DFT results

At the SCAN level, NiAs-type ZrTe shows a density of states within about 0.2 eV of the Fermi level of 0.313 states/eV per atom and an energy relative to the P-6m2 structure of 75.58 meV/atom.
At the DFT (PBEsol) level, MoSnS2Te2 [P-3m1] (remark: doubtful) shows a density of states within about 0.2 eV of the Fermi level of 0.615 states/eV per atom.
According to vdW-DF2, AgNiPd6 [P4/mmm] (uniaxial strain ε = +0.5% along [001]) has a density of states within about 0.2 eV of the Fermi level of 1.450 states/eV per atom, a spin polarisation near the Fermi level of -38.64 % and a largest spin moment on one atom of 0.734 μB.
According to r2SCAN+SOC, Ga4Ag3PdBa2 [P-4m2] has a density of states within about 0.2 eV of the Fermi level of 0.538 states/eV per atom.
According to DFT-LDA, GaAlTe2 [P4/nmm] (-1.5% (001) biaxial strain) (remark: doubtful: the k-mesh, or the interpolation on it, may be too coarse) has a density of states within about 0.2 eV of the Fermi level of 0.447 states/eV per atom.
At the AM05 level, Hf2C [P-3m1] (with the lattice vectors of Ta2C) shows a density of states within about 0.2 eV of the Fermi level of 0.537 states/eV per atom and a mean Fermi velocity of 3.613 10⁵ m/s.
According to GFN1-xTB (tight binding), Ge6SiC [P3m1] (-2.4% biaxial strain in the (0001) plane) has a density of states within about 0.2 eV of the Fermi level of 0.133 states/eV per atom, an energy relative to the unstrained cell of 12.99 meV/atom and a mean in-plane stress, positive in tension of -4.097 GPa.
According to r2SCAN meta-GGA, FeCo2Ga [Fm-3m] (+1.6% biaxial strain in the (001) plane) has a density of states within about 0.2 eV of the Fermi level of 0.426 states/eV per atom, a mean Fermi velocity of 4.651 10⁵ m/s, a spin polarisation near the Fermi level of -13.88 %, a largest spin moment on one atom of 2.927 μB, an energy relative to the unstrained cell of 4.622 meV/atom and a mean in-plane stress, positive in tension of 3.936 GPa.
According to DFT (PBEsol), CoTi2Si2 [C2/m] has a density of states within about 0.2 eV of the Fermi level of 0.759 states/eV per atom.
At the optB88-vdW level, GeSb [R3m] shows a density of states within about 0.2 eV of the Fermi level of 0.116 states/eV per atom.
At the DFT-LDA level, Sc2STe2 [R-3m] shows a density of states within about 0.2 eV of the Fermi level of 0.132 states/eV per atom.
At the BLYP level, CuSr2O3 [Immm] shows a density of states within about 0.2 eV of the Fermi level of 0.118 states/eV per atom.
According to TM, rutile MoO2 ((110)-plane biaxial strain: +1.5%, cell clamped out of plane) has a density of states within about 0.2 eV of the Fermi level of 0.223 states/eV per atom, a spin polarisation near the Fermi level of 96.35 % and a largest spin moment on one atom of 1.835 μB.
At the DFT (PBEsol) level, Al2Ru5 [R-3m] shows a density of states within about 0.2 eV of the Fermi level of 0.915 states/eV per atom, a spin polarisation near the Fermi level of -4.23 % and a largest spin moment on one atom of 1.067 μB.
At the BLYP level, Cu2NiTaTi [P4/nmm] (-2.4% (110) biaxial strain) shows a density of states within about 0.2 eV of the Fermi level of 0.639 states/eV per atom, an energy relative to the unstrained cell of 15.86 meV/atom and a mean in-plane stress, positive in tension of -7.806 GPa.
According to MGGAC, ReCoS4 [Cmmm] has a density of states within about 0.2 eV of the Fermi level of 0.723 states/eV per atom.
According to DFT (PBEsol), GaInTi4C2 [R-3m] (with the lattice vectors of Hf4InGaC2) has a density of states within about 0.2 eV of the Fermi level of 0.427 states/eV per atom.
According to HSE12s, GaIr2Ti [I4/mmm] (uniaxial strain ε = -1% along [001]) has a density of states within about 0.2 eV of the Fermi level of 0.190 states/eV per atom, a mean Fermi velocity of 9.033 10⁵ m/s, an energy relative to the unstrained cell of 1.344 meV/atom and a uniaxial stress, positive in tension of -3.003 GPa.
According to r2SCAN meta-GGA, IrPd3 [P63/mmc] (with the lattice vectors of Pd3Co) has a density of states within about 0.2 eV of the Fermi level of 1.665 states/eV per atom.
According to r2SCAN meta-GGA, InNb2 [I4/mmm] has a density of states within about 0.2 eV of the Fermi level of 0.736 states/eV per atom, a mean Fermi velocity of 3.740 10⁵ m/s, a shear modulus (Hill average) of 72.42 GPa, a Young's modulus (Hill average) of 185.6 GPa, an elastic constant C11 of 214.8 GPa and an elastic constant C12 of 136.7 GPa.
According to TPSS, B19 PtV has a density of states within about 0.2 eV of the Fermi level of 1.003 states/eV per atom and a mean Fermi velocity of 3.169 10⁵ m/s.
According to HSE12, Rh2TaB4 [Immm] has a density of states within about 0.2 eV of the Fermi level of 0.156 states/eV per atom.
At the r2SCAN meta-GGA level, Ir3La2GeSi4 [P-4m2] (at p = 1.5 GPa) shows a density of states within about 0.2 eV of the Fermi level of 0.500 states/eV per atom.
According to SCAN+rVV10, AgV7 [I4/mmm] has a density of states within about 0.2 eV of the Fermi level of 1.002 states/eV per atom.